Calculated properties

When Fe4Pt3Pd2 (space group C2/m, #12) is calculated with BEEF-vdW, the computed band gap is 0.00 eV.